Simulation summary

| formula | space group | system | theory | remark | result |
|---|---|---|---|---|---|
| dissociative attachment of a free electron to HfO(OH) (gas phase, products Hf(OH)⁻ and O) | - | - | CCSD(T)//ωB97X-D3(BJ) | not checked against measurements | thermodynamic threshold energy at 0 K 7.34 eV |
| wurtzite AlN | P63mc | Si at the Al position paired with the Al vacancy, in the lowest-energy configuration along its migration path | PBEsol | a rival form or path lies close; not checked against measurements | lowest diagonal component of the elastic dipole tensor in its principal axes, for charge state -2 and a Fermi level at the valence band edge (positive if it swells the crystal) -12.3 eV; median eigenvalue of Pij for q = -2 and EF = Ev (positive = lattice expansion) 10.3 eV; largest principal elastic dipole component, q = -2, Fermi level referenced to and set at the VBM (positive sign for lattice dilation) 10.3 eV |
| second transition state in the aqueous cleavage of the In-Sb bond of In(OH)2(H2O)-SbH2 (a cluster model of InSb) by acid hydrolysis with H3O⁺ | - | 3 further explicit waters, etchant at 1 mol/L, hydrolysis; at this point: In-Sb breaks | B3LYP-D4/C-PCM | - | interatomic distance r(In-Sb) for the bond to the departing group 3.586 angstrom; imaginary frequency magnitude 52 cm-1 |
| an isolated pair of neutral Na and Tl atoms | - | lowest electronic state found, spin-unrestricted | scalar-relativistic r2SCAN | - | total spin squared ⟨S²⟩ at an interatomic distance of 0.6 Å 0.00; total spin squared ⟨S²⟩ at an interatomic distance of 0.7 Å 0.00; total spin squared ⟨S²⟩ at an interatomic distance of 0.8 Å 0.00; total spin squared ⟨S²⟩ at an interatomic distance of 0.9 Å 2.01; total spin squared ⟨S²⟩ at an interatomic distance of 1 Å 2.50; total spin squared ⟨S²⟩ at an interatomic distance of 1.1 Å 2.04 |
| amorphous SiO2 film surface with an areal OH density of 4.1/nm² | - | reaction O-H* + Hf(NMe2)4 → O-Hf(NMe2)3* + HNMe2 (Hf(NMe2)4 = tetrakis(dimethylamido)hafnium) at a full inhibitor layer of acetic acid (bound by AcOH + OH* → C2H3O2* + H2O; 3.4 per nm²), lateral cell area: 1.45 nm² | optB88-vdW//r2SCAN+rVV10 | not checked against measurements; one patch of a glass that a learned potential made; the slab has a lower form | ΔE, separated reactants → adsorbed products -1.48 eV; overall reaction energy, separated reactants to separated products -1.17 eV |
| Cl_O in amorphous In-Ga-Zn-O (In:Ga:Zn = 4:1:1) | - | EF at CBM, vs. ½Cl2 and ½O2, original O-site coordination: 1 Zn (1.96 Å) + 3 In (2.09, 2.14, 2.20 Å) | DD-PBE0 | a learned potential made the glass; not checked against measurements; one site in one model; the ion has left its site, so it's more like an interstitial near a neutral vacancy; includes a lasting rearrangement of the glass | ΔEf (charge -1) 3.33 eV |
| N_O in amorphous In-Ga-Zn-O (In:Ga:Zn = 2:3:1) | - | O position, pre-defect bond distances (Å): 1.91 (Ga), 1.95 (Zn), 1.98 (Zn), 2.20 (In) | HSE06 | a learned potential made the glass; not checked against measurements, and a related check on crystals missed; a single hole may be bound too weakly; one site in one model; includes a lasting rearrangement of the glass | effective correlation energy U -0.74 eV |
| reaction Ir(EtCp)(cod)* → Ir(cyclo[CH2CH2CHCHCH2CHCHCH])(EtCp)* + H* on Al/Ir-terminated IrAl(110) precovered with 4.5 Al per nm² | - | 1.79 nm² cell, cod: 1,5-cyclooctadiene | r2SCAN+rVV10//rev-vdW-DF2 | the same calculation in rev-vdW-DF2 missed its lab check on clean surfaces' barriers | activation energy (Ea) relative to the adsorbed reactant state 0.87 eV; ETS relative to the gas-phase reactant -2.27 eV |